Simulation summary

## HfZrO4 (Pc), Si on Hf's site next to Ta on Hf's site, polar orthorhombic phase, Hf and Zr in alternate (001) planes, charge 0, spin 1/2, about C1 symmetry, nucleus: Hf with 7 O at 2.03 to 2.29 Å, 3.74 Å from the atom with the most spin
DD-PBE0 on HSE06 geometries results
remark: this charge is never the stable one
Voronoi spin population of the atom: 0.006 electrons

## substitutional Pb on the Se site in freestanding 2H-MoSe₂ monolayer
HSE06 results
remark: such sites, shapes and spins missed their lab check
total spin magnetisation (q = -1): 1 μ_B
d_min(Pb–Mo) in charge state -1: 2.99 Å
q_Bader(Pb), charge state -1: 0.37 e
total spin magnetisation (q = -2): 0.0 μ_B
d_min(Pb–Mo) in charge state -2: 2.93 Å
q_Bader(Pb), charge state -2: 0.22 e

## H-decorated V_Ga near the Si3N4/polar-face Al0.25Ga0.75N interface, in the Al0.25Ga0.75N layer, 3.2 Å from its metal-polar (0001) boundary with Si3N4 (interface 1)
HSE06 results
remark: one site in one model; not checked against measurements
ΔE(passivation) with H₂ molecules as the source or sink of atoms, for ε_F at midgap in Al₀.₂₅Ga₀.₇₅N (negative values exothermic): -2.77 eV

## amorphous In-Ga-Zn oxide (In:Ga:Zn = 10:1:1), In atom (neighbours O at 2.08, 2.12, 2.14, 2.17 and 2.26 Å; nearest metal Zn at 2.92 Å; 2.4 Å from the defect) at an O vacancy (charge +2; the missing O was bonded to 4 In; nearest metals In at 2.1 Å, In at 2.4 Å, In at 2.4 Å, In at 2.7 Å and In at 3.6 Å)
r²SCAN results
remark: such values missed their lab check, which had only other elements; a learned potential made the glass
¹¹⁵In NQCC (C_Q): -241 MHz
quadrupolar asymmetry parameter η_Q: 0.28